Simulation summary

Compound, Symmetry, System, Theory, Remark, E_f [eV]
Ni6ZnAl8, R-3, "neutral O interstitial, 60-atom cell, from the pure elements", DFT (PBEsol), -, -1.87
In5S7, C2/m, "neutral In vacancy (site 3 of 3), 36-site supercell, μ_S at the S-rich limit", r2SCAN+SOC, doubtful: it includes the strain energy of another functional's geometry, -1.13